Task: estimate the PET-OMAD-S (machine-learned potential) result for Cd$_{3}$MgS$_{4}$ [R3m] (biaxially strained by -3% in the (10$\bar{1}$0) plane).
Answer: wavenumber of the lowest-lying optical phonon at the Brillouin zone centre (negative if imaginary) 30.13 1/cm

Task: estimate the DFT-PBEsol result for Pd$_{8}$Mo [I4/mmm].
Answer: c$_{33}$ 284.1 GPa, c$_{44}$ 110.8 GPa, Poisson's ratio ν$_{H}$ in the Hill approximation 0.339, longitudinal wave speed c$_{L}$ in a polycrystal 5.185 km s⁻¹, isotropic aggregate V$_{S}$ 2.562 km s⁻¹ and elastic Debye temperature θ$_{D}$ 350.9 K

Q: What does WC give for Al$_{2}$BAs$_{3}$ [P3m1] (pressure: 1.5 GPa)?
A: The V/N is 19.5 Å³/atom.

Task: estimate the DSH result for Cd2Zn3S2Se3 [R3m] (+2% biaxial strain in the (11-20) plane).
Answer: calculated min. direct gap 1.759 eV

Q: What does DFT-r2SCAN give for In$_{2}$Na$_{2}$S$_{3}$Te [C2]?
A: The calculated min. direct gap is 2.268 eV.

Task: estimate the MS2 result for HfSeTe [P3m1] (pressure: 3 GPa).
Answer: D(E) averaged from about 0.2 eV below to about 0.2 eV above E$_{F}$ 0.199 states/eV per atom and mean carrier speed at the Fermi energy 3.851 10⁵ m/s

Q: What does r2SCAN+SOC give for CsCl-type cobalt monosilicide?
A: The net spin moment is 0.46 μ_B/atom.

Q: What does HSE12s give for L12 MnNi3 [Pm-3m] (+1.6% biaxial strain in the (001) plane, other dimensions held) (remark: doubtful)?
A: The wavenumber of the lowest-lying optical phonon at the Brillouin zone centre (negative if imaginary) is 180.4 1/cm.

Q: What does DFT-r2SCAN give for Hf$_{2}$CdMgO$_{6}$ [Amm2]?
A: The hole effective mass (harmonic mean over directions) is 0.865 m_e and the Γ-point frequency of the computational cell's topmost phonon branch is 700.0 1/cm.

Q: What does DFT-r2SCAN give for Pd$_{8}$Te [I4/mmm] (-2% [001] uniaxial strain)?
A: The D(E) averaged from about 0.2 eV below to about 0.2 eV above E$_{F}$ is 0.956 states/eV per atom, the E(ε) − E(0) is 1.096 meV/atom and the uniaxial stress (tension positive) is -1.140 GPa.

Q: What does DFT-HSE06 give for VTa$_{2}$C$_{2}$ [R$\bar{3}$m]?
A: The V/N is 11.7 Å³/atom.

Task: estimate the DFT-r2SCAN result for TiHfS$_{4}$ [Pmn2$_{1}$].
Answer: electron band mass 0.90 m_e